* monoclinic P21/c Hf$_{0.25}$Zr$_{0.75}$O$_2$ with 3.12% cation-site Ca doping and 1.56% of O sites vacant for charge compensation, relaxed lattice parameters and positions (zero stress), one Zr$_{24}$Hf$_7$CaO$_{63}$ SQS, no configurational averaging: r²SCAN+rVV10 effective coordination number (ECN) of O 3.4, average bond length of O 2.139 Å
* bare Ta(110), ordered monolayer of the carboxylic acid C5H10O2 (R-COOH → RCOO* + ½ H2, R = butyl), 3.72 molecules per nm², 2 per cell: rev-vdW-DF2 (remark: this kind of calculation missed its lab check; a carboxylate has bent over, and binds through its carbon too) z$_{max}$(molecules) − z$_{max}$(uncoated surface), excluding H atoms 5.9 Å
* slab model of the orthorhombic Pca21 Hf$_{0.5}$Zr$_{0.5}$O$_2$ (001) surface (free-standing, 6 cation layers), slab with 2 HCl taken up per side in a 26 Å² cell, c as the polar axis, Hf planes alternating with Zr planes, positive/negative faces defined as cut: one-shot HSE06 on r²SCAN+rVV10 orbitals and geometries (remark: not checked against measurements; the film left that phase as it relaxed, and what it became depends on the search) surface excess energy per unit area relative to the parent crystal and gaseous HCl at 0 K, averaged over both sides -0.066 J/m2, energy with respect to the bulk monoclinic (P21/c) phase and isolated HCl at 0 K 48.6 meV per cation
* aqueous reaction of H$_3$PO$_4$ with Si(NHSiH$_3$)(NH$_2$)$_2$–NH$_2$ (a molecular model of silicon nitride) to cleave the Si–N linkage, 3 added explicit waters, c(etchant) = 1 mol/L, along the associative path: r²SCAN-D4/SMD//B3LYP-D4 (remark: this method missed its lab check) complexation free energy at 25 °C (reactant complex minus separated reactants) -21.7 kJ mol⁻¹, relative Gibbs energy of TS1 (Si-O formation, 25 °C, separated reactants taken as zero) -0.4 kJ mol⁻¹, Gibbs energy change from the separated reactants to the first intermediate (adduct) at 25 °C -26.2 kJ mol⁻¹, Gibbs energy ΔG of the 2nd intermediate (addition complex) relative to the infinitely separated reactants at 25 °C -75.6 kJ mol⁻¹, TS3 free energy referenced to the free reactants (H transfer, 25 °C) -66.7 kJ mol⁻¹, Int3 adduct free energy vs. free reactants (25 °C) -68.1 kJ mol⁻¹
* Al(Me-amd)(CH3)2 adsorbed on Ru(10-15), Me-amd: N,N'-dimethylacetamidinate: r²SCAN+rVV10//rev-vdW-DF2 (remark: the same calculation in rev-vdW-DF2 missed its lab check; some starts fell apart, so it may be short-lived) adsorption energy ΔE$_{ads}$ (exothermic negative) -3.58 eV, reaction energy to form it from solid aluminum and gaseous CH$_4$, NH$_3$ and H$_2$ 1.67 eV
* gas-phase ion-pair formation e⁻ + PhCF3 → C7H4F3⁺ (SMILES FC(F)(F)c1[c]cccc1) + H⁻ + e⁻, parent molecule: trifluoromethylbenzene: ωB97M-V//ωB97X-D3(BJ) (remark: not checked against measurements) thermochemical onset at 0 K 12.77 eV
* Si in Fd-3m, Bi on Si's site at the intrinsic stacking fault on (111), charge +1: r²SCAN (VASP) Bader charge on Bi at the site closest to the fault plane -0.2 e, d$_{min}$(Bi–Si) at the site closest to the fault plane 2.625 Å, distance of the Bi atom from its nominal position when occupying the site nearest the fault plane 0.02 Å, net atomic charge of Bi from Bader analysis, far from the fault -0.3 e, smallest bismuth–silicon separation well away from the fault 2.619 Å, off-center displacement of Bi far from the fault 0.00 Å
* ZrCl4 adsorbed on bare In0.5Ga0.5As(110), coverage 0.69 per nm², intact: r²SCAN+rVV10 (remark: this method missed its lab check; the alloy is an ordered stand-in) adsorbate binding energy E$_b$ (more negative = stronger binding) -1.32 eV
* isolated neutral Na–Mg atom pair, lowest state found, head-on (180° c.m. scattering), c.m. energies: scalar-relativistic Hartree-Fock (remark: not checked against measurements) r$_{min}$(E = 1000 eV) 0.3369 Å, r$_{min}$(E = 3000 eV) 0.204 Å
* CH$_2$CCH* -> CHCCH* + H* on PtSi(011) with Si termination, in the b < a < c setting: harmonic transition-state theory on optB88-vdW//rev-vdW-DF2 (remark: the same calculation in rev-vdW-DF2 missed its lab check on barriers) log10 of the rate constant of the forward reaction in s⁻¹ at 200 °C 3.4, log10 of the rate constant of the forward reaction in s⁻¹ at 300 °C 5.1, log10 of the rate constant of the forward reaction in s⁻¹ at 400 °C 6.3, log10 of the reverse rate coefficient in s⁻¹ per surface site at 300 °C, for unit coverages of the reacting species 0.2
* low quartz (silica), P$_{\mathrm{O}}$, spin state with total moment 0 μB for defect charge +3 and 1 μB for defect charge +2: r2SCAN (remark: it has rearranged away from the named sites; one charge is never the lowest (negative U); a lower electronic state was found; an unsure charge correction; one vibration describes it poorly; such values missed their lab check) Huang–Rhys factor on the q = +3 potential energy surface, starting from the q = +2 structure 36, effective phonon energy ħΩ in charge state +3, along the +3/+2 configuration coordinate 41 meV, Huang–Rhys factor on the q = +2 potential energy surface, starting from the q = +3 structure 110, effective phonon energy ħΩ in charge state +2, along the +3/+2 configuration coordinate 21 meV, photoluminescence linewidth at 0 K for recombination of a conduction-band electron with the defect in charge state +3 0.59 eV
* H$_3$O⁺-assisted hydrolysis of Si(NH$_2$)$_3$–N(CH$_3$)SiH$_3$ (a cluster mimicking SiCN) at the Si–N bond in water, 3 added explicit waters, c(etchant) = 1 mol/L, along the associative path: PBE0-D3(BJ)/SMD//B3LYP-D4 (remark: this method missed its lab check; probably overstates the barrier, as another protonated group would leave first; ωB97M-V's Si-N barriers are far below those from measured etch rates) Gibbs free energy barrier at 25 °C (largest rise from the reactants or any preceding minimum) 66.0 kJ mol⁻¹, log10 of the reaction rate per bond in 1/s from the Eyring equation at 25 °C with 1 M etchant 1.2
* elementary step Ta(NH$_2$)Br(ad) → TaBr(ad) + NH$_2$(ad) on ε-TaN(10$\bar{1}$1) terminated by N atoms: optB88-vdW//rev-vdW-DF2 (remark: this method puts whole depositions too far uphill) ΔE$_{rxn}$ (species adsorbed separately) -0.09 eV
* isolated neutral Li–V atom pair, unrestricted formalism, lowest electronic state obtained: scalar-relativistic r²SCAN total spin squared ⟨S²⟩ at an interatomic distance of 1.3 Å 12, total spin squared ⟨S²⟩ at an interatomic distance of 1.4 Å 12, total spin squared ⟨S²⟩ at an interatomic distance of 1.5 Å 12, total spin squared ⟨S²⟩ at an interatomic distance of 1.6 Å 12, total spin squared ⟨S²⟩ at an interatomic distance of 1.8 Å 6.07, total spin squared ⟨S²⟩ at an interatomic distance of 2 Å 6.07
* wurtzite aluminum nitride in P6$_3$mc, no. 186, Ru$_{\mathrm{i}}$: HSE06 (remark: a lower state may be missing; less sure for a partly filled d or f shell; the host's gap may be too narrow; this method missed its lab check) ε(3+/2+) − E$_v$ 0.43 eV, E$_c$ − ε(3+/2+) 5.17 eV, ε(2+/+) − E$_v$ 3.44 eV, E$_c$ − ε(2+/+) 2.15 eV, ε(+/0) − E$_v$ 3.76 eV, E$_c$ − ε(+/0) 1.84 eV
* bare TiN(100), Cl atom (bonded to Si) of intact adsorbed Si2Cl6, coverage 0.86 per nm²: r²SCAN ΔSCF on r²SCAN+rVV10 geometries (remark: its lab check passed, but had no case like this; partly dissociated, with a bond stretched by over 18%; a charge-transfer final state, so the main line may lie higher) E$_B$(Cl 2p3/2) (E$_F$ = 0, calibrated to one experimental line) 199.53 eV
* monoclinic HfO2(010) between Pt(111) electrodes, Hf atom (bonded to 7 O at 2.06 to 2.29 Å; 5.1 Å into the monoclinic HfO2(010) from the electrode's outer plane) in a stack: r2SCAN (remark: one small model of the interface) Bader atomic charge Q$_B$(Hf) in the electronic ground state 2.73 e, number of electrons gained by the core-ionized atom in bands within ~1 eV of E$_F$ 0.17
* La-substituted wurtzite Al$_{0.67}$Sc$_{0.33}$N (16.7% cation-site substitution), single-domain (0001) epitaxial film, +3% biaxial strain, alloy modeled by one Al$_{24}$Sc$_{16}$La$_8$N$_{48}$ SQS: r²SCAN+rVV10 e33^clamped-ion -0.43 C/m², e33^int 3.07 C/m², clamped-ion elastic stiffness C33 308 GPa
* Ga-Zn-O in the amorphous phase (Ga:Zn at. ratio 1:1), O atom (bonded to 3 Ga; 2.33 Å from the defect) at interstitial H (charge +1; as a hydroxyl; nearest metals Ga at 2.4 Å, Ga at 2.4 Å, Ga at 2.9 Å, Ga at 3.1 Å and Ga at 3.7 Å): r2SCAN (remark: such values missed their lab check; a learned potential made the glass) ¹⁷O QCC (C_Q) 4.96 MHz, quadrupolar asymmetry 0.47
* 3C-silicon carbide in F$\bar{4}$3m, no. 216, Cr$_{\mathrm{C}}$, defect charge +1, 2S = 3, off-center Cr (vacancy-interstitial-like geometry), n$_{def}$ = 1×10²⁰ cm⁻³, phonon-carrier scattering not included: r²SCAN + T-matrix and Boltzmann transport (remark: this method missed its lab check on dopants that give free carriers; the defect's scattering is probably a little low; leaves out scattering by the defect's spin or reorientation; may not be converged in the phonon mesh) phonon thermal conductivity at 200 K 258 W/mK, phonon thermal conductivity at 400 K 147 W/mK, phonon thermal conductivity at 600 K 108 W/mK
* baddeleyite (zirconia), (C$_{\mathrm{O}}$–C$_{\mathrm{O}}$) defect complex, q = +4, 3-coordinate O site, point group C1: r2SCAN C–C bond length at the defect 1.338 Å, net spin magnetic moment 0 μB
* CH$_3$NCHCH* dissociation to CH$_3$NCHC* + H* on the CoSi(100) surface exposing both Co and Si: harmonic transition-state theory on RPBE//rev-vdW-DF2 (remark: the barrier may be too low, as DFT didn't follow the whole path) log10 of the rate constant of the forward reaction in s⁻¹ at 200 °C 6.2, log10 of the rate constant of the forward reaction in s⁻¹ at 300 °C 7.4, log10 of the rate constant of the forward reaction in s⁻¹ at 400 °C 8.3, log10 of the reverse rate coefficient in s⁻¹ per surface site at 300 °C, for unit coverages of the reacting species 7.7
* amorphous In-Ga-Zn oxide (In:Ga:Zn = 1:2:1), O atom (neighbours Ga at 1.81 Å (which has 3 O), In at 2.07 Å (5 O), Zn at 2.07 Å (4 O); 4.4 Å from the defect) at an O vacancy holding one H (charge 0; as H on metal; the missing O was bonded to 1 In, 1 Ga and 1 Zn; nearest metals Ga at 1.8 Å, In at 2.1 Å, Zn at 2.5 Å, Ga at 2.9 Å and Zn at 3.1 Å): LAK on r²SCAN geometries (remark: not checked against measurements; a learned potential made the glass; it may ionize in a larger cell; this form is never the stable one in HSE06) ¹⁷O isotropic hfcc -35.5 MHz, principal value of A(¹⁷O) with the smallest magnitude -25.6 MHz, intermediate-magnitude ¹⁷O A-tensor principal component -26.1 MHz, largest-magnitude ¹⁷O A-tensor principal component -55.0 MHz
* the aqueous equilibrium [Sn(H2O)5]²⁺ + C3H2O4²⁻ ⇌ [Sn(C3H2O4)(H2O)2] + 3 H2O, ligand, in any protonation state: malonate: ωB97M-V/SMD//B3LYP-D4 with no outer waters (remark: this method missed its lab check; the method's mean absolute error on like measurements is 8.1 log units) binding constant expressed as log10 K at 25 °C 20.1, standard Gibbs energy of reaction (Δ$_r$G°) at 25 °C -114.8 kJ mol⁻¹
* gaseous CrCl, name: chromium monochloride: binary-encounter-Bethe (BEB) theory on Hartree-Fock orbitals with an ωB97M-V threshold (remark: not checked against measurements; Hartree-Fock's electronic state may differ from DFT's) σ$_{ion}$ (total, electron impact, 10 eV) 0.244 Å², σ$_{ion}$ (total, electron impact, 12 eV) 0.657 Å², σ$_{ion}$ (total, electron impact, 15 eV) 1.83 Å², σ$_{ion}$ (total, electron impact, 20 eV) 3.58 Å², σ$_{ion}$ (total, electron impact, 30 eV) 5.57 Å², σ$_{ion}$ (total, electron impact, 50 eV) 6.94 Å²
* Ge(C$_4$H$_3$O$_6$)(OH)$_3$²⁻ (aq), trigonal bipyramidal, singlet, ligand bound by 1 alcohol O and 1 carboxyl O, protonated at alcohol O; ligand, in any protonation state: L-tartrate: ωB97M-V/SMD//B3LYP-D4 with 12 explicit outer waters total outer-water charge (IAO) -0.55 e
* sapphire (alumina), P$_{\mathrm{Al}}$, charge state +2: HSE06 distance between P and its 3 nearest O neighbours 1.68 Å, spring constant along the P–O axis for each of the 3 nearest O atoms 8.7 eV/Å², interatomic distance r between P and its 4th–6th closest O atoms 1.79 Å, bond-stretching force constant k between P and its 4th through 6th closest O atoms 1.3 eV/Å²
* amorphous In-Ga-Zn oxide (In:Ga:Zn = 1:3:6), O atom (neighbours Ga at 1.79 Å (which has 4 O), Zn at 1.89 Å (4 O), Zn at 1.97 Å (5 O)), defect-free, quenched sample 2, 1 eV broadening, energy scale calibrated to ZnO's measured peak: LAK with a full core hole on r²SCAN geometries (remark: such values missed their lab check; a learned potential made the glass) photon energy at which the O K-edge absorption cross section first reaches 0.25 Mb 532.32 eV, O K-edge XAS centroid (528–548 eV) 538.63 eV, position of the only O K-edge absorption peak 535.5 eV
* the gas-phase abstraction Al(C2H5)3 + OH → Al(CH3CH)(C2H5)2 + H2O: transition-state theory with Eckart tunneling on PW6B95-D3(BJ)//ωB97X-D3(BJ) (remark: in ωB97M-V at 300 °C it's limited by collisions, so only an upper bound; overstated, as the saddle lies below the reactants; the pair may be trapped as a complex) log₁₀ of the second-order rate constant (cm³ molecule⁻¹ s⁻¹) in the infinite-pressure limit at 100 °C -9.2, log₁₀ of the second-order rate constant (cm³ molecule⁻¹ s⁻¹) in the infinite-pressure limit at 200 °C -9.2, log₁₀ of the second-order rate constant (cm³ molecule⁻¹ s⁻¹) in the infinite-pressure limit at 300 °C -9.1, log₁₀ of the second-order rate constant (cm³ molecule⁻¹ s⁻¹) in the infinite-pressure limit at 400 °C -9.1
* Al2Ti in Cmmm, interstitial N, with the a axis shorter than b: RPBE + defect scattering theory (remark: not checked against measurements) isotropic average of the dilute-limit defect resistivity per at.% 22.8 μΩ cm per at.%
* adlayer of atomic Si on Si-terminated MnP-type RhSi(011) (axes b < a < c), simulation cell of 1.58 nm² in the surface plane: RPBE//rev-vdW-DF2 (remark: not checked against measurements) average formation energy per adsorbate at a coverage of 0.6 nm⁻², relative to gas-phase SiH$_4$ and H$_2$ -0.36 eV, average formation energy per adsorbate at a coverage of 2.5 nm⁻², relative to gas-phase SiH$_4$ and H$_2$ -0.29 eV, average formation energy per adsorbate at a coverage of 7.6 nm⁻², relative to gas-phase SiH$_4$ and H$_2$ -0.10 eV, average formation energy per adsorbate at a coverage of 10.1 nm⁻², relative to gas-phase SiH$_4$ and H$_2$ -0.09 eV, average formation energy per adsorbate at a coverage of 12.6 nm⁻², relative to gas-phase SiH$_4$ and H$_2$ -0.08 eV, average formation energy per adsorbate at a coverage of 15.2 nm⁻², relative to gas-phase SiH$_4$ and H$_2$ -0.04 eV
* isolated neutral N–Nb atom pair, lowest state found, E(AB) − E(A) − E(B): scalar-relativistic r²SCAN (remark: not checked against measurements) two-body interaction energy at 0.45 Å separation 813.9 eV, two-body interaction energy at 0.5 Å separation 604.8 eV, two-body interaction energy at 0.6 Å separation 347.6 eV, two-body interaction energy at 0.7 Å separation 200.3 eV, two-body interaction energy at 0.8 Å separation 112.8 eV, two-body interaction energy at 0.9 Å separation 61.91 eV